- WAlN2(11-20) surface (space group P3m1), 5.9 Å film: DFT-PBEsol surface energy σ 1.5 J m⁻²
- Sc2CO(10-10) surface (space group R-3m), 4.6 Å film: DFT-r2SCAN surface energy σ 2.8 J m⁻²
- SnGeO4 (space group Cmmm), (010) surface, 6.6 Å film: DFT (LDA) (remark: doubtful: it includes the strain energy of another functional's geometry) surface energy σ 1.2 J m⁻²
- monoclinic ZrO2 (space group P21/c), (010) surface, 7.9 Å film: DFT-PBE surface energy σ 2.2 J m⁻²; vs observed: ZrO2 (monoclinic, P21/c): mean surface energy 2.9 J/m² (surface enthalpy, hydrated surface, averaged over facets, calorimetry on nanoparticles)
- HfPtSi(0 1 0) surface (space group Pnma), 7.8 Å film: PET-OMat-S (machine-learned potential) surface energy σ 2.1 J m⁻²
- WAs2(1 0 0) surface (space group C2/m), 12.0 Å film: CHGNet 0.3.0 (machine-learned potential) surface energy σ 0.6 J m⁻²
- AlBN2(11-20) surface (space group P3m1), 4.3 Å film: TPSS (remark: doubtful: it includes the strain energy of another functional's geometry) surface energy σ 1.5 J m⁻²
- wurtzite CdTe(10-10) surface, 4.0 Å film: SevenNet-0 (machine-learned potential) surface energy σ 0.1 J m⁻²
- HfZrCN(1 0 0) surface (space group Pmn2_1), 6.4 Å film: MACE-MPA-0 (machine-learned potential) surface energy σ 2.6 J m⁻²
- ordered Zr0.5Ti0.5GeSi(1 1 0) surface (space group F222), 6.5 Å film: r2SCAN+rVV10 (remark: doubtful: it includes the strain energy of another functional's geometry) surface energy σ 1.9 J m⁻²
- TiCuAl4(1 0 0) surface (space group P4/nmm), 4.0 Å film: PET-OMAD-S (machine-learned potential) surface energy σ 1.2 J m⁻²
- TiMoC2(11-20) surface (space group R-3m), 9.1 Å film: DFT-r2SCAN surface energy σ 3.0 J m⁻²
- IrPtSi2(0 1 0) surface (space group P2_1/m), 3.6 Å film: PET-MAD-S 1.6 (machine-learned potential) surface energy σ 1.5 J m⁻²
- B2 IrAl (space group Pm-3m), (110) surface, 10.6 Å film: DFT (LDA) (remark: doubtful: it includes the strain energy of another functional's geometry) surface energy σ 2.2 J m⁻²
- ordered PbS0.5Se0.5(11-20) surface (space group R-3m), 8.6 Å film: r2SCAN+rVV10 (remark: doubtful: it includes the strain energy of another functional's geometry) surface energy σ 0.5 J m⁻²
- trigonal Te(0001) surface (space group P3_121), 9.9 Å film: SCAN (remark: doubtful: it includes the strain energy of another functional's geometry) surface energy σ 0.5 J m⁻²
- OsRuAl4(1 0 0) surface (space group C2/m), 16.7 Å film: MS2 (remark: doubtful: it includes the strain energy of another functional's geometry) surface energy σ 2.1 J m⁻²
- hexagonal Ni2P(10-10) surface, 15.1 Å film: DFT-PBEsol surface energy σ 1.5 J m⁻²
- PtNiGe2(0 1 0) surface (space group P2_1/m), 7.2 Å film: DFT (LDA) (remark: doubtful: it includes the strain energy of another functional's geometry) surface energy σ 1.7 J m⁻²
- ordered In0.5Al0.5N(11-20) surface (space group P3m1), 8.3 Å film: PET-MAD-S 1.6 (machine-learned potential) surface energy σ 1.5 J m⁻²
- orthorhombic SrSnO3(0 0 1) surface (space group Pnma), 11.6 Å film: PBE+D3 (remark: doubtful: it includes the strain energy of another functional's geometry) surface energy σ 1.3 J m⁻²
- AgCu2Al3(1 0 0) surface (space group C2), 9.1 Å film: PET-OMat-S (machine-learned potential) surface energy σ 0.6 J m⁻²
- LaMnAs(1 0 0) surface (space group P4/nmm), 4.0 Å film: DFT-PBE (remark: doubtful: it includes the strain energy of another functional's geometry) surface energy σ 1.1 J m⁻²
- InAlO3(11-20) surface (space group R3c), 10.2 Å film: SevenNet-l3i5 (machine-learned potential) surface energy σ 1.2 J m⁻²